DFT results

W occupying Mo sites at the (211) twin boundary of C11b MoSi2, lowest-energy site, one solute atom per 0.85 nm² by r2SCAN => shortest W-Si distance from the solute 2.49 Å, shortest W-Mo distance from the solute 3.13 Å, Bader charge of the W solute 0.12 e, Voronoi volume of the W solute 14.1 Å³